At the HSE06 level, As vacancy in Be2SnSiAs4 (I-4) shows a transition level above valence band (+1/0) of 0.41 eV, a transition level below conduction band (+1/0) of 0.91 eV, a transition level above valence band (0/-1) of 0.96 eV and a transition level below conduction band (0/-1) of 0.35 eV.